Computed values

## hydroxyl-terminated α-Al₂O₃(0001), 15.3 bridging OH per nm², reaction O-H* + O-Hf(OH)3* → (O)2Hf(OH)2* + H2O (condensation; following O-H* + HfCl4 → O-HfCl3* + HCl and then O-HfCl3* + H2O → O-HfCl2(OH)* + HCl and then O-HfCl2(OH)* + H2O → O-HfCl(OH)2* + HCl and then O-HfCl(OH)2* + H2O → O-Hf(OH)3* + HCl; the grafted Hf is bonded to one O and two OH of the surface), 1.37 nm² supercell
r2SCAN+rVV10 results
net charge of the reacting Hf atom from Bader analysis of the transition state: 2.74 e

## interstitial H in amorphous In-Ga-Zn oxide (In:Ga:Zn = 4:1:1), mean over samples, Fermi level at the conduction band minimum, against ½H2
HSE06 results
remark: a learned potential made the glass; not checked against measurements
formation energy E^f[X^q] of the lowest-energy site, q = +1: -1.45 eV
defect formation energy at the lowest-energy site (q = -1, only the hydride counted for q = -1): 0.75 eV